DFT results

Q: What does PBEsol ΔSCF on r²SCAN+rVV10 geometries give for a surface Rh atom (bonded to H and 9 Rh, and to Si of the adsorbate; 0.1 Å above the adsorbate-free surface's top heavy atom) beside reacted SiHCl3 (split into Cl2Si (on Rh), H (on Rh) and Cl (on Rh)) on pristine Rh(111) (adsorbed at a surface density of 1.01 × 10¹⁴ per cm²) (remark: its lab check passed, but had no case like this; other products may be lower)?
A: The Rh 3d5/2 BE (vs. EF, one-point calibration to experiment) is 307.05 eV and the Rh 3d5/2 binding energy shift relative to the substrate peak is -0.17 eV.

Q: What does DFT-r2SCAN give for an O–Si defect pair (O_i–Si_Hf) in HfZrO4 (HZO) in Pc (polar orthorhombic phase, Hf and Zr in alternate (001) planes, charge -2, at a 3-fold site of O, C1 symmetry, local vibrational mode: the 3rd highest of 3 found about its light atoms, mostly of atoms other than the defect's O and Si) (remark: its lab check passed, but had no case like this; may lie within the host's longitudinal optical band)?
A: The mode frequency (harmonic) is 819 cm-1, the harmonic wavenumber for ²⁸Si → ³⁰Si isotopic substitution at the Si atom of the defect is 818 cm-1 and the harmonic LVM frequency (¹⁸O instead of ¹⁶O on one atom 2.44 Å away from the defect oxygen) is 806 cm-1.

Q: What does DD-PBE0 on HSE06 geometries give for a H–Ag defect pair (H_i–Ag_Zn) in ZnO (zinc(II) oxide) (charge +1, spin 1/2, about Cs symmetry, nucleus: H with 1 O at 0.97 Å and 1 Ag at 2.05 Å, part of the defect, 2.05 Å from the atom with the most spin) (remark: sensitive to the k-mesh)?
A: The isotropic ¹H HFCC a_iso is 0.96 MHz, the axial component b of the ¹H hyperfine tensor (with A∥ = a + 2b) is 2.75 MHz and the atomic spin population (Voronoi partitioning) is -0.009 electrons.

Q: What does DFT-r2SCAN give for an Y–Ti defect pair (Y_Zr–Ti_Zr) in monoclinic zirconium oxide (in the q = -1 charge state)?
A: The Bader charge of one O atom 0.7 Å from the defect center is -1.22 e, the Bader charge of one O atom 2.3 Å from the defect center is -1.27 e, the Bader charge of one O atom 2.4 Å from the defect center is -1.24 e, the Bader charge of one O atom 2.5 Å from the defect center is -1.37 e, the average Bader charge of 2 O atoms 3.0 Å from the defect center is -1.33 e and the Bader charge of one O atom 3.1 Å from the defect center is -1.31 e.

Q: What does DFT-HSE06 give for a vacancy–Si defect pair (V_Y–Si_Y) in cubic yttrium(III) oxide in Ia-3 (charge -1, spin 1/2, on the Y site with 6 O at a mean 2.28 Å and the Y site with 6 O at a mean 2.28 Å, about C1 symmetry, nucleus: O with 1 Si at 1.68 Å and 3 Y at 2.53 to 2.87 Å, 2.72 Å from the atom with the most spin) (remark: this charge is never the stable one)?
A: The ¹⁷O principal hyperfine coupling constant (smallest in magnitude) is -1.82 MHz, the ¹⁷O A-tensor eigenvalue of intermediate magnitude is -2.00 MHz, the ¹⁷O principal hyperfine coupling constant (largest in magnitude) is -30.5 MHz and the core spin-polarisation contribution to A_iso(¹⁷O) is 7.86 MHz.

Task: estimate the transition-state theory on PBEsol with r²SCAN+rVV10's prefactor result for a single Sn_ad on Si(111) with all top-layer Si atoms singly H-terminated (remark: the same calculation in r2SCAN+rVV10 missed its lab check on barriers; it has partly or wholly broken a bond of the surface).
Answer: hopping rate per path in the easiest direction at 25 °C 11 s⁻¹, hopping rate per path in the easiest direction at 100 °C 2400 s⁻¹, hopping rate per path in the easiest direction at 250 °C 1.2e+06 s⁻¹ and hopping rate per path in the easiest direction at 400 °C 3.6e+07 s⁻¹

Q: What does HSE06 on r²SCAN geometries give for an In atom (neighbours O at 2.01, 2.03, 2.05 and 2.12 Å; nearest metal In at 3.07 Å; 2.57 Å from the defect) at an O vacancy with one H 3.9 Å away (charge 0; as H on metal; the missing O was bonded to 1 In, 2 Ga and 1 Zn; the metals nearest to the vacant site are In at 2.0 Å, Zn at 2.3 Å, Zn at 2.4 Å, In at 2.6 Å and Zn at 3.5 Å) in amorphous InGaZnO4 of low density (5.24 g/cm³) (remark: a learned potential made the glass; it may ionize in a larger cell; this form is never the stable one in HSE06)?
A: The s-like net spin within the atom's PAW radius is 0.015 electrons, the on-site p spin magnetisation within the PAW radius is 0.004 electrons and the atomic d spin population ρd within the PAW radius is 0.002 electrons.

Q: What does ωB97M-V/SMD//B3LYP-D4 give for Si-Sn bond oxidation in an aqueous medium with H2O2 as the oxidizing agent (SiGeSn represented by a SiH3-SnH3 cluster) (3 further explicit waters, etchant at 1 mol/L, a second alternative to the lowest path found, multistep oxidation) (remark: this method missed its lab check)?
A: The Gibbs free energy barrier at 25 °C (largest rise from the reactants or any preceding minimum) is 124.7 kJ mol⁻¹.

Task: estimate the rev-vdW-DF2 result for the reaction ScCp2Cl* → Sc(cyclo[CCHCHCHCH])CpCl* + H* on Sc/Si-terminated ScSi(010) (axes c < a < b) (remark: this method missed its lab check).
Answer: Ea from the adsorbed reactant 0.63 eV and TS energy vs. gas-phase reactant -1.83 eV

Task: estimate the r²SCAN+rVV10//rev-vdW-DF2 result for Co(acac)3 adsorbed on Si-terminated CoSi2(111) precovered with 6.1 Co per nm² (1.49 nm² cell, acac: acetylacetonate) (remark: the same calculation in rev-vdW-DF2 missed its lab check on clean surfaces; may include the slab's own magnetism).
Answer: E_ads (negative if bound) -2.55 eV and adsorption energy relative to that on the clean surface (positive = destabilized) -1.28 eV

Task: estimate the HSE06 on r²SCAN geometries result for an O atom (of a hydroxyl; neighbours Zn at 1.97 Å (which has 4 O), Zn at 2.00 Å (4 O), Zn at 2.38 Å (4 O); H at 0.982 Å; 0.98 Å from the defect) at interstitial H (charge +1; as a hydroxyl; nearest metals Zn at 2.3 Å, Zn at 2.4 Å, Ga at 2.8 Å, Zn at 3.1 Å and Ga at 3.2 Å) in amorphous InGaZnO_x (In/Ga/Zn molar ratio 1/1/2) (remark: such values missed their lab check; a learned potential made the glass).
Answer: electric quadrupole coupling constant C_Q of the O-17 nucleus 5.57 MHz and electric field gradient asymmetry parameter 0.66

Q: What does DFT-r2SCAN give for Cd interstitial migration in TiAlN2 in I41/amd (chemically ordered alloy)?
A: The Bader charge on Cd at the saddle point is 1.09 e, the μ(Cd) at the transition state is 0 Bohr magnetons, the relaxation volume ΔV_rel at the transition state is 32.1 Å^3 and the nearest cadmium-nitrogen distance at the transition state is 2.18 Å.